Simulation summary

1. MnFe, (101) slab, approximately 8 Å thick, {111} in cubic notation, with palladium replacing the outermost manganese: GGA-PBEsol (remark: doubtful: the cells may be in different spin or electronic states, so their differences needn't come from the stated change) density of states within about 0.2 eV of the Fermi level 1.202 states/eV per atom
2. LiNiOS (R3m), (11-20) surface, 9.1 Å film: GGA-PBE density of states within about 0.2 eV of the Fermi level 0.473 states/eV per atom
3. trigonal CoNi2Si6 (P-3m1), (11-20)-oriented surface, slab thickness = 3.8 Å: GGA-PBEsol (remark: doubtful) density of states within about 0.2 eV of the Fermi level 0.445 states/eV per atom
4. orthorhombic NbPS (Immm), (001)-oriented surface, slab thickness = 11.9 Å: GGA-PBE density of states within about 0.2 eV of the Fermi level 0.308 states/eV per atom